First-principles data

With LDA, we obtain for a bilayer of MoSiGeN4 (N-Si-N-Mo-N-Ge-N from the bottom) on MoSi2N4 in AbBcBbA BcCaCcB stacking (sites lettered from the bottom, anions in capitals, strained to a common lattice) (remark: not checked against measurements) an E_v vs. top-surface vacuum level of -5.875 eV and an E_CBM − E_vac (top side) of -4.490 eV.